crystal & space group & case & functional & remark & isotropic ⁶⁷Zn hyperfine coupling a [MHz] & axial ⁶⁷Zn hyperfine coupling b (A∥ = a + 2b) [MHz] \\
\hline
wurtzite ZnO & P63mc & Na on Zn's site next to Na on Zn's site, charge -1, spin 1/2, about Cs symmetry, nucleus: Zn with 4 O at 1.92 to 1.99 Å, 3.08 Å from the atom with the most spin & PBEsol on HSE06 geometries & another electronic state than HSE06's; the isotropic part lacks core polarization & -2.87 & -0.18 \\